Simulation summary

bare monoclinic HfO2(-111), reaction HfCp(NMe2)3 → Hf(C5H5)(NMe2)2* + NMe2* (dissociative adsorption), 1.31 nm² cell by ωB97M-V//r2SCAN+rVV10 (remark: not checked against measurements) -> reaction energy from separated reactants to product -3.28 eV, reaction energy ΔE, separated reactants → product, at the most favorable site found -4.24 eV